DFT results

Compound	Symmetry	System	Method	Remark	¹⁷O HFC principal value A_ii (lowest in magnitude) [MHz]	¹⁷O A-tensor eigenvalue of intermediate magnitude [MHz]	Largest-magnitude principal value of the ¹⁷O hyperfine tensor [MHz]	A_iso^core(¹⁷O) [MHz]
hafnium(IV) oxide (HfO2)	Pca21, no. 29	silicon substituting for hafnium adjacent to an oxygen vacancy (SiHf–VO), charge -1, spin 1/2, on the O site with 3 Hf at a mean 2.10 Å, about C1 symmetry, nucleus: O with 3 Hf at 2.02 to 2.09 Å, 3.05 Å from the atom with the most spin	HSE	the electron may be partly the host's own	-11.7	-11.7	-16.1	0.77